{"compound": "hexagonal TiSi2C3", "space_group": "P63mc, No. 186", "method": "TASK", "electron band mass [m_e]": 0.79}
{"compound": "rhombohedral ordered Sn0.2Si0.8C", "space_group": "R3m, No. 160", "method": "DFT (r2SCAN)", "electron band mass [m_e]": 0.30}
{"compound": "rhombohedral LaAlIn2O6", "space_group": "R-3, No. 148", "method": "DFT (r2SCAN)", "electron band mass [m_e]": 0.40}
{"compound": "Cs4CuAg3Po4", "space_group": "I-42m", "method": "r2SCAN+D3(BJ)-ATM", "electron band mass [m_e]": 0.13}
{"compound": "rhombohedral Mg2Zn5S7", "space_group": "R3m, No. 160", "method": "SOGGA", "electron band mass [m_e]": 0.19}
{"compound": "monoclinic Hg3GeSe4", "space_group": "C2, No. 5", "method": "rVV10", "remark": "doubtful", "electron band mass [m_e]": 0.56}
{"compound": "trigonal CaSn2Se3", "space_group": "P-3m1, No. 164", "method": "DFT (r2SCAN)", "electron band mass [m_e]": 0.19}
{"compound": "rhombohedral Mg2YSbO6", "space_group": "R-3, No. 148", "method": "DFT (PBEsol)", "electron band mass [m_e]": 0.42}
{"compound": "trigonal RbGeSbBr6", "space_group": "P312, No. 149", "method": "optB88-vdW", "remark": "doubtful: it relaxed to a cell whose proportions differ from the given one's by over 8%", "electron band mass [m_e]": 0.61}
{"compound": "orthorhombic TlIn4IBr4", "space_group": "Imm2, No. 44", "method": "DFT (PBEsol)", "remark": "doubtful", "electron band mass [m_e]": 0.24}
{"compound": "trigonal SrBeSbH", "space_group": "P3m1, No. 156", "method": "TASK", "electron band mass [m_e]": 0.42}
{"compound": "monoclinic CdZnSi2Sb2P2", "space_group": "C2, No. 5", "method": "hybrid DFT (HSE06)", "electron band mass [m_e]": 0.18}